{"formula": "α-cadmium metaphosphate", "xc": "r2SCAN+rVV10", "ρ_calc [g/cm^3]": 3.94, "decomposition energy (negative if stable) [meV atom⁻¹]": -27, "cohesive energy per atom [eV per atom]": 5.05, "observed": "CdP2O6 (orthorhombic, P212121): density 3.88 g/cm³ (X-ray diffraction)"}
{"formula": "Mg2Mo3F15", "sg": "P2/m", "xc": "r²SCAN", "ρ_calc [g/cm^3]": 3.17, "decomposition energy (negative if stable) [meV atom⁻¹]": 66, "cohesive energy per atom [eV per atom]": 4.63}